According to vdW-DF-C09, Mn2Ga2Sn (space group P-3m1) has a magnetic moment of 0.9 μB/atom.

According to N12-SX, KRuO3 (space group #14) has a magnetic moment of 0.2 μB/atom.